Simulation summary

When Mg6 S5 Se1 (space group P3m1, No. 156) is calculated with SevenNet-0 (machine-learned potential), the formation energy is -1.38 eV per atom.
We ran PBE on TiBiFe₂O₆ (space group R3, No. 146) (remark: not the ground state) and found that its formation energy is -1.65 eV per atom.
We ran PBE on the gallium aluminum phosphide Ga$_5$AlP$_6$ (space group R3, No. 146) and found that its formation energy is -0.46 eV per atom.
When the barium calcium fluoride BaCaF$_4$ (space group R-3m, No. 166) is calculated with PET-MAD-S 1.6+D3(BJ) (machine-learned potential), the formation energy is -4.22 eV per atom.
When lead hafnium oxide (space group Amm2, No. 38) is calculated with PBE, the formation energy is -2.58 eV per atom.
Measurements on In2Se3 (phase not stated) find a formation enthalpy of -326.4 kJ/mol (298.15 K). When β-diindium triselenide (space group R-3m, No. 166) is calculated with LDA, the formation energy is -0.50 eV per atom.
We ran SevenNet-0 (machine-learned potential) on the zirconium hafnium oxide ZrHfO$_4$ (space group Pnc2, No. 30) and found that its formation energy is -3.47 eV per atom.
We ran PW91 on CdZnS2 (space group P-3m1) and found that its formation energy is -0.57 eV per atom.
We ran optB88-vdW on the titanium tantalum niobium carbide Ti$_3$TaNb$_2$C$_6$ (space group P-6m2, No. 187) (remark: doubtful: it includes the strain energy of another functional's geometry) and found that its formation energy is -0.13 eV per atom.
We ran MACE-MPA-0 (machine-learned potential) on Nb1 Se1 Te1 (space group P6$_3$mc, No. 186) (remark: doubtful: it includes the strain energy of another functional's geometry) and found that its formation energy is -0.66 eV per atom.
Experiment gives LiNbO3 (R3c) a formation enthalpy of -2.774 eV/atom. When ilmenite-type LiNbO3 (space group R-3) is calculated with PW91 (remark: doubtful: it includes the strain energy of another functional's geometry), the formation energy is -2.59 eV per atom.
When the tantalum platinum silicide TaPtSi$_4$ (space group Amm2, No. 38) is calculated with PBEsol, the formation energy is -0.22 eV per atom.
We ran RPBE on Li4CTe6O (space group P-62m) (remark: doubtful: it includes the strain energy of another functional's geometry) and found that its formation energy is -0.23 eV per atom.
We ran PET-OMat-S (machine-learned potential) on Co1 Ge2 Pt3 Si2 (space group Pm, No. 6) and found that its formation energy is -0.50 eV per atom.
We ran PBEsol on the Cu-In compound CuIn (space group R-3m, No. 166) (remark: doubtful: it includes the strain energy of another functional's geometry) and found that its formation energy is 0.19 eV per atom.
We ran revPBE on the Co-Cu compound CoCu (space group R-3m, No. 166) and found that its formation energy is 0.14 eV per atom.
When SrMnAs2O7 (space group P-1) is calculated with PBE+U, the formation energy is -2.21 eV per atom.
We ran r2SCAN+D4 on CdSi2 (space group R-3m) (remark: doubtful: it includes the strain energy of another functional's geometry) and found that its formation energy is 0.32 eV per atom.
When Ge2 Pd1 Pt5 Si1 (space group Amm2, No. 38) is calculated with LAK (remark: doubtful: it includes the strain energy of another functional's geometry), the formation energy is -0.49 eV per atom.
When N2 Si1 Sr1 (space group P4/nmm, No. 129) is calculated with optB88-vdW, the formation energy is -1.07 eV per atom.
We ran r²SCAN on the Mg-Nb compound MgNb$_3$ (space group Pm-3n, No. 223) (remark: doubtful: it includes the strain energy of another functional's geometry) and found that its formation energy is 0.27 eV per atom.
When the rubidium lanthanum zirconium sulfide RbLaZr$_2$S$_6$ (space group P4/mmm, No. 123) is calculated with SevenNet-l3i5 (machine-learned potential), the formation energy is -1.57 eV per atom.
When Ge1 O4 Si1 (space group Cc, No. 9) is calculated with MACE-MPA-0 (machine-learned potential), the formation energy is -2.36 eV per atom.
When Al1 As1 In1 P1 (space group R3m, No. 160) is calculated with PBE, the formation energy is -0.36 eV per atom.